Simulation summary

According to GGA-PBEsol, ordered CuCl<sub>0.5</sub>I<sub>0.5</sub> [P3m1] (remark: without LO-TO splitting) has a top optical phonon of 237 cm⁻¹.